r2SCAN run on Cu2CdSiS2Te2 (C2) finished: calculated electronic band gap = 1.0 eV
r²SCANh run on wakefieldite (VYO₄) finished: calculated electronic band gap = 4.2 eV [observed: band gap 3.5 eV (host of activated phosphor)]
r2SCAN run on BiLi₂NaI₆ (R3) finished: calculated electronic band gap = 3.1 eV
HISS run on InAgCu (Cc) finished: calculated electronic band gap = 0.0 eV